Calculated properties

| Formula | Space group | System | Theory | Remark | Result |
|---|---|---|---|---|---|
| Fe₅B₂ | Cmmm, orthorhombic | Ni interstitial | DFT (r2SCAN) | with one B atom pushed out of its site | lattice volume expansion due to a single nickel interstitial 15.2 Å³ |
| IrN₂ | P2₁/c, monoclinic | Ni interstitial | DFT (r2SCAN) | - | lattice volume expansion due to a single nickel interstitial 14.3 Å³; change in total magnetization of the cell upon insertion of one Ni atom 1.97 Bohr magnetons |
| Cu₄Ge | I4/m, tetragonal | Ni interstitial | DFT (r2SCAN) | - | lattice volume expansion due to a single nickel interstitial 19.5 Å³; change in total magnetization of the cell upon insertion of one Ni atom 0.00 Bohr magnetons |